First-principles data

At the r2SCAN+rVV10 level, PbTaO4 in C2/c shows a density of 9.42 g/cm³, an energy above competing phases of 4 meV/atom and a cohesive energy of 6.17 eV/atom.
At the r²SCAN level, Cr2MoTe6 in P3m1 shows a density of 6.42 g/cm³, an energy above competing phases of 36 meV/atom, a cohesive energy of 3.24 eV/atom and a states at Fermi level of 0.31 per eV per atom.